First-principles data

rock-salt YN (space group Fm-3m) by r2SCAN0 -> calculated band gap 2.03 eV; vs lab value: band gap = 1.5 eV